## trigonal In₃NAs₂ [P3m1]
PBEsol results
density of states within about 0.2 eV of the Fermi level: 0.135 states/eV per atom

## cubic ScHfMo₄ intermetallic [F4̄3m]
PET-MAD-S 1.6 (machine-learned potential) results
bulk modulus: 147 GPa

## rhombohedral TlMgZnBO₃Br₂ [R3]
PBE0 results
calculated band gap: 5.11 eV

## rhombohedral CsAuF₆ (cesium hexafluoroaurate) [R3̄m], +1% biaxial strain in the (0001) plane
r²SCAN+SOC results
calculated smallest direct gap: 2.851 eV

## tetragonal yttrium manganese silicide YMn₂Si₂ [I4/mmm]
r²SCAN results
density of states within about 0.2 eV of the Fermi level: 0.540 states/eV per atom
spin polarisation near the Fermi level: -31.31 %
largest spin moment on one atom: 2.466 μB
expt.: ordered moment = 2.4 μB (for Mn)

## In2SnS [I-42d]
mBEEF results
formation energy: -0.25 eV per atom

## TaMo7 [Im-3m]
EAM (force field) results
remark: without LO-TO splitting
highest zone-center phonon frequency: 282 cm⁻¹

## rhombohedral HgBe₄STe₄ [R3m]
r²SCAN+D3(BJ) results
mean electron effective mass: 0.52 electron masses